Simulation summary

crystal; case; theory; remark; E_seg for Ba from the film centre, negative if favourable [eV per Ba]
a free-standing (100) film of 7 cation layers cut from rock salt (Fm-3m) MgO; 3×3 cell, bare, doped with 1 Ba for Mg per 79 Å² cell, dopants in the outermost cation layer; one-shot HSE06 on r2SCAN+rVV10 orbitals and geometries; the same calculation in r2SCAN+rVV10 missed its lab check; -5.518